Computed values

Task: estimate the PBEsol result for a freestanding sheet of Sb4Se5S.
Answer: calculated Eg^dir 1.103 eV